First-principles data

formula & space group & case & method & remark & ideal work of separation to form two surfaces relaxed with (1×1) periodicity [J m⁻²] \\
\hline
O2Ti & I4_1/amd & cleavage on the (101) plane, anatase structure, cut between atomic planes 1.18 Å apart, with O outermost on both sides & PBEsol on rescaled r2SCAN geometries & not checked against measurements; may depend on the slab's thickness & 1.223 \\